Calculated properties

Si<sub>6</sub>Ge<sub>5</sub>S in Pm, middle dopant–dopant configuration by r²SCAN => shortest distance between the two S atoms 3.909 Å
Pt<sub>4</sub>Ag<sub>2</sub>Se<sub>7</sub>S in C2, two widely spaced dopants by r²SCAN => shortest distance between the two S atoms 4.390 Å
Zr<sub>2</sub>Ta<sub>2</sub>Se<sub>7</sub>S in Pm, short dopant–dopant distance by r2SCAN+D3(BJ) => shortest distance between the two S atoms 3.620 Å
YSc<sub>6</sub>Se<sub>7</sub>S in P1, short dopant–dopant distance by r²SCAN => shortest distance between the two S atoms 3.810 Å
In6Se7S in C2/m, close pair by r2SCAN+D3(BJ) => shortest distance between the two S atoms 4.006 Å
Na3Ag3Mn3Te5S in Cm, close pair by HSE (remark: not the ground state) => shortest distance between the two S atoms 4.178 Å
Ru<sub>7</sub>SSi<sub>8</sub> in P1, middle dopant–dopant configuration by r²SCAN (remark: doubtful: a label or description may not fit the structure that was computed) => shortest distance between the two S atoms 2.762 Å
Ta<sub>8</sub>Nb<sub>2</sub>C<sub>7</sub>S in C2/m, middle dopant–dopant configuration by r²SCAN => shortest distance between the two S atoms 4.606 Å